{"formula": "tetragonal Sr₃SiO₅", "sg": "No. 140", "xc": "r2SCAN", "shear modulus [GPa]": 57, "modulus of elasticity [GPa]": 142}